crystal & space group & theory & frequency of the lowest Γ-point optical mode (negative values denote imaginary frequencies) [cm-1] \\
\hline
Cu2GaRh & #123 & SevenNet-0 (machine-learned potential) & 105.4 \\